Simulation summary

According to HISS, a silicon dangling bond (three carbon neighbors) with added chlorine near the interface between SiO2 and the polar faces of 4H-SiC (0.8 Å deep in 4H-SiC, interface 1, Si-face (0001) 4H-SiC/SiO2) (remark: one site in one model; the site was built around H, so may be tight; a lower structure may be missing; not checked against measurements) has a detachment energy of chlorine as a free atom, with the charge state staying at 0 of 2.93 eV, a binding energy relative to an isolated Cl atom (positive if bound) with the Fermi level at the 4H-SiC valence band maximum of 0.93 eV, a Cl removal energy referenced to the free atom at E_F = (E_c + E_v)/2 of 4H-SiC (positive if bound) of 2.77 eV and a binding energy with respect to free atomic chlorine for a Fermi level at the 4H-SiC conduction-band edge (positive means favourable) of 2.79 eV. According to HISS, an O vacancy with added Cl near the interface of amorphous Al2O3 on amorphous In3GaZn2O8 (0.4 Å into the amorphous Al2O3 from interface 1) (remark: one site in one model; not checked against measurements) has a detachment energy of chlorine as a free atom, with the charge state staying at +1 of 5.07 eV. At the HISS level, oxygen-vacancy–chlorine complex near the interface of an amorphous SiO2 film on amorphous InGaZnO4 (1.2 Å into the a-InGaZnO4 from interface 2) (remark: one site in one model; not checked against measurements) shows a detachment energy of chlorine as a free atom, with the charge state staying at +1 of 4.07 eV, a detachment energy of chlorine as a free atom, with the charge state staying at 0 of 2.40 eV and an E_bind of Cl (isolated-atom reference, positive = stable against loss of the atom), E_F at the amorphous InGaZnO4 CBM of 2.81 eV. According to HISS, oxygen-vacancy–chlorine complex near the interface of an amorphous Al2O3 film on amorphous InGaZnO4 (5.1 Å into the a-Al2O3 from interface 1) (remark: one site in one model; a nearby site is lower; a lower state of another sort isn't counted; a lower structure may be missing; not checked against measurements) has a binding energy of Cl relative to a free Cl atom (positive if bound), Fermi level at the VBM of amorphous InGaZnO4 of -0.09 eV, a Cl binding energy with E_F at midgap of a-InGaZnO4 (free-atom reference, positive = bound) of 1.68 eV and an E_bind of Cl (isolated-atom reference, positive = stable against loss of the atom), E_F at the amorphous InGaZnO4 CBM of 3.46 eV. At the HISS level, oxygen-vacancy–chlorine complex near the interface of an amorphous HfO2 film on amorphous In3GaZn2O8 (0.5 Å into the a-In3GaZn2O8 from interface 1) (remark: one site in one model; not checked against measurements) shows a detachment energy of chlorine as a free atom, with the charge state staying at +1 of 3.91 eV and an E_bind of Cl (isolated-atom reference, positive = stable against loss of the atom), E_F at the amorphous In3GaZn2O8 CBM of 2.40 eV. At the r2SCAN level, DB_Si (Si2O back-bond configuration) with added Cl near the HfO2/Si(001) interface (interface 1 (HfO2 on the upper Si(001) face), 0.5 Å into the Si) (remark: one site in one model; the site was built around H, so may be tight; a lower structure may be missing; the passivant also bonds to other atoms; not checked against measurements) shows a detachment energy of chlorine as a free atom, with the charge state staying at 0 of 3.97 eV, a Cl detachment energy to a free atom (electron chemical potential at the Si valence band top, positive if bound) of 3.97 eV, a binding energy relative to an isolated Cl atom with the Fermi level at Si midgap (positive = bound) of 3.97 eV and a binding energy relative to an isolated Cl atom with the Fermi level at the Si conduction band minimum (positive = bound) of 3.97 eV. According to r2SCAN, DB_Ge (Ge2O back-bond configuration) with added Cl near the SiO2/Ge(001) interface (d_int = 0.6 Å (in Ge, from interface #1)) (remark: one site in one model; the site was built around H, so may be tight; a lower structure may be missing; not checked against measurements) has a detachment energy of chlorine as a free atom, with the charge state staying at 0 of 2.84 eV, a Cl detachment energy to a free atom (electron chemical potential at the Ge valence band top, positive if bound) of 2.65 eV, a binding energy relative to an isolated Cl atom with the Fermi level at Ge midgap (positive = bound) of 2.52 eV and a binding energy relative to an isolated Cl atom with the Fermi level at the Ge conduction band minimum (positive = bound) of 2.39 eV. According to r2SCAN, oxygen-vacancy–chlorine complex near the interface of an amorphous HfO2 film on amorphous In2O3 (6.5 Å into the a-In2O3 from interface 1) (remark: one site in one model; not checked against measurements) has a detachment energy of chlorine as a free atom, with the charge state staying at +1 of 4.09 eV. At the HISS level, oxygen-vacancy–chlorine complex near the interface of an amorphous HfO2 film on amorphous InGa3Zn2O8 (0.2 Å into the a-HfO2 from interface 1) (remark: one site in one model; includes a wider rearrangement of the stack; a lower structure may be missing; not checked against measurements) shows a binding energy of Cl relative to a free Cl atom (positive if bound), Fermi level at the VBM of amorphous InGa3Zn2O8 of -1.18 eV, a Cl binding energy with E_F at midgap of a-InGa3Zn2O8 (free-atom reference, positive = bound) of 0.72 eV and an E_bind of Cl (isolated-atom reference, positive = stable against loss of the atom), E_F at the amorphous InGa3Zn2O8 CBM of 2.63 eV. According to HISS, a Ge dangling bond (backed by two Ge and one O) with added Cl near the interface of Al2O3 on Ge(001) (0.8 Å into the Ge from interface 1, the upper (001) face of Ge against Al2O3) (remark: one site in one model; the site was built around H, so may be tight; a lower structure may be missing; not checked against measurements) has a detachment energy of chlorine as a free atom, with the charge state staying at 0 of 3.25 eV, a Cl detachment energy to a free atom (electron chemical potential at the Ge valence band top, positive if bound) of 3.25 eV, a binding energy relative to an isolated Cl atom with the Fermi level at Ge midgap (positive = bound) of 3.09 eV and a binding energy relative to an isolated Cl atom with the Fermi level at the Ge conduction band minimum (positive = bound) of 2.63 eV. At the HISS level, a Si dangling bond (backed by three Si, a model of the Pb1 centre) with added Cl near the interface of (001) silicon with a Si4O5N2 overlayer (d_int = 1.1 Å (in Si, from interface #2)) (remark: one site in one model; the site was built around H, so may be tight; a lower structure may be missing; not checked against measurements) shows a detachment energy of chlorine as a free atom, with the charge state staying at 0 of 2.60 eV, a Cl detachment energy to a free atom (electron chemical potential at the Si valence band top, positive if bound) of 2.38 eV, a binding energy relative to an isolated Cl atom with the Fermi level at Si midgap (positive = bound) of 2.60 eV and a binding energy relative to an isolated Cl atom with the Fermi level at the Si conduction band minimum (positive = bound) of 2.60 eV. According to HSE06, a Si dangling bond (backed by two O and one Si) with added Cl near the interface of SiO2 on Si(110) (1.4 Å into the amorphous SiO2 from interface 1) (remark: one site in one model; the site was built around H, so may be tight; a lower structure may be missing; not checked against measurements) has a detachment energy of chlorine as a free atom, with the charge state staying at 0 of 4.05 eV, a Cl detachment energy to a free atom (electron chemical potential at the Si valence band top, positive if bound) of 3.43 eV, a binding energy relative to an isolated Cl atom with the Fermi level at Si midgap (positive = bound) of 3.99 eV and a binding energy relative to an isolated Cl atom with the Fermi level at the Si conduction band minimum (positive = bound) of 4.05 eV. At the HSE06 level, an As dangling bond (backed by one As, one Ga and one In) with added Cl near the interface of Al2O3 on As-terminated In0.5Ga0.5As(001) (0.9 Å into the In0.5Ga0.5As from interface 1, the upper As-terminated (001) face of In0.5Ga0.5As against Al2O3) (remark: one site in one model; the site was built around H, so may be tight; a lower structure may be missing; the passivant doesn't stay bonded at the defect; the defect moves or rebonds away from this site; not checked against measurements) shows a detachment energy of chlorine as a free atom, with the charge state staying at -1 of 2.95 eV, a binding energy with respect to free atomic chlorine for a mid-gap Fermi level in In0.5Ga0.5As (positive means favourable) of 2.95 eV and an energy cost of removing the bound Cl as a free atom with E_F at the conduction band edge of In0.5Ga0.5As of 3.13 eV. According to HISS, a Ga dangling bond (backed by three N) with added Cl near the interface of Al2O3 on Al0.25Ga0.75N(0001) (0.8 Å into the Al0.25Ga0.75N from interface 1, the Ga face, (0001), of Al0.25Ga0.75N against Al2O3) (remark: one site in one model; the site was built around H, so may be tight; a lower structure may be missing; the passivant also bonds to other atoms; not checked against measurements) has an energy cost of removing the bound Cl as a free atom with the Fermi energy at the valence band edge E_v of Al0.25Ga0.75N of 0.53 eV. According to HISS, an O vacancy–Cl complex near the amorphous Al2O3/bixbyite In2O3(001) interface (0.1 Å into the a-Al2O3 from interface 1) (remark: one site in one model; a nearby site is lower; a lower state of another sort isn't counted; a lower structure may be missing; not checked against measurements) has a Cl binding energy E_b (vs. free atom, E_F at the bixbyite In2O3 VBM, positive = bound) of -0.80 eV and an E_bind(Cl) (isolated-atom reference, exothermic positive, E_F at midgap of bixbyite In2O3) of 0.97 eV. At the HISS level, a Si dangling bond (backed by two Si and one Ge) with added Cl near the interface of HfO2/SiO2 on Si0.75Ge0.25(001) strained to Si (0.5 Å into the Si0.75Ge0.25 from interface 1, its upper (001) face against SiO2) (remark: one site in one model; the site was built around H, so may be tight; a lower structure may be missing; not checked against measurements) shows a detachment energy of chlorine as a free atom, with the charge state staying at 0 of 4.08 eV, an energy cost of removing the bound Cl as a free atom with the Fermi energy at the valence band edge E_v of Si0.75Ge0.25 of 4.08 eV, a binding energy with respect to free atomic chlorine for a mid-gap Fermi level in Si0.75Ge0.25 (positive means favourable) of 4.08 eV and an energy cost of removing the bound Cl as a free atom with E_F at the conduction band edge of Si0.75Ge0.25 of 3.80 eV. At the HSE06 level, a Ga dangling bond (backed by three N) with added Cl near the interface of Al2SiO5 on GaN(0001) (depth 0.8 Å in the GaN, Ga-polar (0001) face against Al2SiO5, interface 1) (remark: one site in one model; the site was built around H, so may be tight; a lower structure may be missing; includes a wider rearrangement of the stack; not checked against measurements) shows a detachment energy of chlorine as a free atom, with the charge state staying at +1 of -0.35 eV. At the r2SCAN level, a Si dangling bond (backed by two O and one Si) with added Cl near the interface of SiO2 on Si0.75Ge0.25(110) strained to Si (1.4 Å into the a-SiO2 from interface 1) (remark: one site in one model; the site was built around H, so may be tight; a lower structure may be missing; not checked against measurements) shows a detachment energy of chlorine as a free atom, with the charge state staying at 0 of 4.20 eV, an energy cost of removing the bound Cl as a free atom with the Fermi energy at the valence band edge E_v of Si0.75Ge0.25 of 4.16 eV, a binding energy with respect to free atomic chlorine for a mid-gap Fermi level in Si0.75Ge0.25 (positive means favourable) of 4.20 eV and an energy cost of removing the bound Cl as a free atom with E_F at the conduction band edge of Si0.75Ge0.25 of 4.20 eV. At the HISS level, oxygen-vacancy–chlorine complex near the interface of an amorphous Al2O3 film on amorphous InGa3Zn2O8 (0.7 Å into the a-Al2O3 from interface 1) (remark: one site in one model; not checked against measurements) shows a detachment energy of chlorine as a free atom, with the charge state staying at +1 of 4.43 eV. At the r2SCAN level, a Si dangling bond (backed by two N and one O) with added Cl near the interface of SiO2 on Si3N4 (0.7 Å into the a-Si3N4 from interface 2) (remark: one site in one model; its depth differs with its charge; the site was built around H, so may be tight; a lower structure may be missing; not checked against measurements) shows a binding energy of Cl relative to a free Cl atom (positive if bound), Fermi level at the VBM of amorphous Si3N4 of 3.01 eV. According to HISS, oxygen-vacancy–chlorine complex near the interface of an amorphous HfO2 film on amorphous InGaZn4O7 (0.2 Å into the a-HfO2 from interface 1) (remark: one site in one model; includes a wider rearrangement of the stack; not checked against measurements) has a detachment energy of chlorine as a free atom, with the charge state staying at +1 of 4.47 eV.